Simulation summary

crystal, space group, system, method, computed band gap Eg [eV]
SnGe6Se3Te4, R3m, +0.75% biaxial strain in the (0001) plane, rev-vdW-DF2, 0.33
RhTa2Te6, C2/m, -, HSE06, 0.00
Au3Li2La, P4/mmm, -, MS-B86bl, 0.00
C6H9GaF3NO, P21/c, -, optPBE-vdW, 3.66